Simulation summary

Within PBEsol, the band of the O-H stretch of OH bonded to Hf and Si (one mode per cell) at the reacting site before the step Hf-O-H* + Zr(NMe2)4 → Hf-O-Zr(NMe2)3* + HNMe2 (earlier: HfCl4 binds at O-H and loses Cl as HCl, then H2O replaces the grafted group's Cl with OH, releasing HCl (three times)) on alpha-cristobalite SiO2 (101) surface carrying 4.9 × 10¹⁴ single silanols/cm² (cell covering 1.6 square nanometres) (remark: not checked against measurements) is found to have an infrared intensity (per cell, field normal to the surface) of 23 km/mol.